First-principles data

According to PBE0-D3(BJ)//ωB97X-D3(BJ), the gas-phase dissociative electron attachment e⁻ + CoCl2(PMe3) → CoCl2⁻ + PMe3 (remark: not checked against measurements) has a minimum energy thermochemically required for the reaction at 0 K of -0.98 eV.